DFT results

La3Cu (Pnma, no. 62) by PBEsol → DOS within ~0.4 eV of EF 1.314 states/eV per atom
TaO2I (Cmcm, no. 63) by rev-vdW-DF2 → E_f -2.39 eV/atom
Cu5In (Cmmm, no. 65), (100) surface plane, thickness t = 5.7 Å by r2SCAN+SOC → DOS within ~0.2 eV of EF 0.320 states/eV per atom
GaAl3As2Sb2 (P-4m2), Si substituting for Ga, 1 in 4 by PET-OMat-S+D3(BJ) (machine-learned potential) → ΔE_sub 0.93 eV
InGeTe (R-3m, no. 166) by rVV10 → E_f -0.17 eV/atom
Ru4PdSi5 (P4/mmm, no. 123) by HSE06 → computed E_gap 0.00 eV
MgY2Te4 (C2/m), (010) surface, 10.6 Å film by SCAN+rVV10 (remark: doubtful: it includes the strain energy of another functional's geometry) → surface energy per unit area 0.64 J m-2
Ba5Ta4O15 (P-3m1, no. 164), point defect Cs_Ba (site 1 of 3), on 1 of 5 sublattice sites by BLYP (remark: doubtful: the moment doesn't fit the electron count, so bands are partly filled on this k-mesh) → total magnetic moment per cell 0.570 μ_B, maximum local spin moment 0.072 μ_B
Ca3LaAl8 (R3m), Ta substituting for Ca (next to 12 Al, 3 Ca and 1 La), 8.33% Ta by vdW-DF-cx → DOS within ~0.4 eV of EF 0.514 states/eV per atom
KLuO2 (R-3m), (11-20) surface, 8.4 Å film by HSE06 → computed Eg^dir 3.222 eV
MgY2Ag (P4/mmm), (110) surface, 10.4 Å film by PBEsol → DOS within ~0.2 eV of EF 1.093 states/eV per atom
NaIrS2 (P-3m1, no. 164), (11-20) surface plane, thickness t = 9.1 Å by LAK (remark: doubtful: it includes the strain energy of another functional's geometry) → surface energy per unit area 1.13 J m-2
InAl2NP2 (I-4m2, no. 119), (100) surface plane, thickness t = 3.7 Å by HSE06 → valence band maximum below the vacuum level 5.16 eV
RePtFe2 (C2/m, no. 12) by r2SCAN (remark: not the ground state; doubtful) → DOS within ~0.4 eV of EF 0.890 states/eV per atom, spin polarisation of the electronic states near the Fermi level -11.50 %, maximum local spin moment 2.192 μ_B
CaMgIn (Pnma, no. 62), point defect V_Ca (q = 0), 24-atom cell, μi = μi(pure element) by PBEsol → formation enthalpy 2.32 eV
Mg2Cd2Zn3O7 (R3m, no. 160), point defect V_Cd (q = 0) (site 2 of 2), 42-atom cell, μi = μi(pure element) by PET-OMat-S (machine-learned potential) (remark: doubtful: the cell isn't fully relaxed) → formation enthalpy 4.32 eV